triclinic As3SeS2Cl3 in P1, #1 (ordered, space group P1, 53% unlike pairs) was studied in LDA (remark: doubtful: it includes the strain energy of another functional's geometry), where its configurational energy (R3 ordering taken as zero) equals 46.57 meV per atom.

trigonal LaBiAl2O6 in P-3m1, #164 was studied in MACE-MPA-0 (machine-learned potential), where its ΔH_f equals -2.7 eV atom⁻¹.

trigonal Hf2VS2Se4 in P-3m1, #164 (uniaxially strained by +1.6% along [0001]) was studied in HSE06+D3(BJ), where its largest on-site spin moment equals 1.316 μB, its energy difference ΔE with respect to the unstrained lattice equals 0.874 meV per atom and its uniaxial stress (+ tensile, − compressive) equals 0.797 GPa.

Zn2CuGaSe4 in Pmm2 was studied in r²SCAN, where its configurational energy (I-42m ordering taken as zero) equals 39.95 meV per atom.

tetragonal TiFeCoSi in P4_222, #93 was studied in PET-OMat-S (machine-learned potential), where its average volume per atom equals 12 Å³ per atom.

LuRuZn4 in F-43m was studied in PET-OMAD-S (machine-learned potential), where its bulk elastic modulus equals 130 GPa.

zinc-blende GaN (uniaxially strained by -0.8% along [110]) was studied in MACE-MPA-0 (machine-learned potential), where its energy difference ΔE with respect to the unstrained lattice equals 0.586 meV per atom and its uniaxial stress (+ tensile, − compressive) equals -2.010 GPa.

Within LDA (VWN), VMo2PtTe8 in P2/m is found to have a net magnetic moment μ of 0.1 Bohr magnetons per atom.

tetragonal AuCu2S2 in I4/mmm, #139 was studied in SOGGA, where its computed band gap E_g equals 0.0 eV.

tetragonal Ru3Co2NiAl2 in P4/mmm, #123 was studied in r²SCAN, where its density of states within about 0.2 eV of the Fermi energy equals 0.706 states/eV per atom, its spin polarization around the Fermi energy equals -18.66 % and its largest on-site spin moment equals 2.118 μB.

Within r2SCAN+rVV10, CaIn2SnO6 in R-3 (remark: doubtful: it includes the strain energy of another functional's geometry) is found to have a ΔH_f of -2.2 eV atom⁻¹.

Within r²SCAN, hexagonal Zr6MnSn2 in P-62m, #189 (at p = 6 GPa) is found to have a lattice parameter along the a axis of 7.882 Å, a lattice constant c of 3.424 Å, a mass density of 7.570 g cm⁻³, an average distance from each atom to its closest neighbor of 2.794 Å, a shortest center-to-vertex distance in the Zr coordination polyhedron of 2.570 Å and a distance from Zr to its farthest first-shell neighbor of 3.424 Å.

trigonal ordered Mg0.5Cd0.25Zn0.25O in P3m1, #156 was studied in r²SCAN (remark: doubtful), where its low-frequency dielectric constant equals 8.

trigonal KTlHg2Sb2 in P-3m1, #164 was studied in PBEsol, where its average volume per atom equals 32 Å³ per atom.

tetragonal Hf3Ta2C3N2 in I4/mmm, #139 was studied in N12, where its ΔH_f equals -1.2 eV atom⁻¹.

Within HSE12, WMn2Zn in P4/mmm is found to have a net magnetic moment μ of 1.4 Bohr magnetons per atom.